First-principles data

PET-OMat-S (machine-learned potential) gives Ti4GeN2 [Cmcm] a lowest optical phonon at the zone centre (negative if imaginary) of 105.4 cm⁻¹.
HSE12 predicts that GePt2Sn [Pmmn] has a density of states within about 0.4 eV of the Fermi level of 0.299 states/eV per atom.
GFN1-xTB (tight binding) gives PtAg15 [P-6m2] a shear modulus (Hill average) of 24.87 GPa, a Young's modulus (Hill average) of 69.74 GPa, an elastic constant C11 of 153.8 GPa, an elastic constant C12 of 109.2 GPa, an elastic constant C13 of 93.49 GPa and an elastic constant C33 of 166.3 GPa.
evGW0@r²SCAN predicts that Ga2S7Si2 [C2/m] has a calculated smallest direct gap of 2.774 eV.
r²SCAN+D3(BJ) gives C18H10Cl2 [P-1] (at 4 GPa) a lowest optical phonon at the zone centre (negative if imaginary) of 32.66 cm⁻¹.
GGA-PBEsol gives Cl4Li2Mn [I-4] (UUD spin structure) a net moment of 0.24 μB per atom.
BEEF-vdW gives HKNaP [P3m1] (+3% [11-20] uniaxial strain) a volume of 24.7 Å³ per atom.
optB88-vdW gives Al6CuNiPt2 [P3m1] (at the lattice parameters of Pt2NiAgAl6) a calculated band gap of 0.00 eV.
WC predicts that AsMo3P2 [R32] (R32 configuration, 42% heteroatomic pairs) has a density of states within about 0.4 eV of the Fermi level of 0.435 states/eV per atom.
GGA-PBEsol gives AgNaSc2Te4 [Ima2] an energy of formation of -0.90 eV per atom.
OFR2 predicts that AgCu2Ga [P4/mmm] (at the lattice parameters of AuCu2Ag) has a density of states within about 0.2 eV of the Fermi level of 0.304 states/eV per atom and a mean Fermi velocity of 10.40 10⁵ m/s.
r²SCAN+rVV10 predicts that stannite-type CuInMn2Se4 [I-42m] has a largest spin moment on one atom of 4.340 μB.